## the reaction CH3CH2C(O)CHCCHC* + O* → CH3CHC(O)CHCCHC* + OH* on Ru(0001)
RPBE//rev-vdW-DF2 results
remark: not checked against measurements
reaction energy E_rxn, non-interacting separate adsorbates: 0.69 eV